Computed values

crystal & symmetry & theory & E$_f$ [eV/atom] \\
\hline
FeCu$_3$Ag$_4$F$_{12}$ & P$\bar{1}$ & PBE+U & -1.71 \\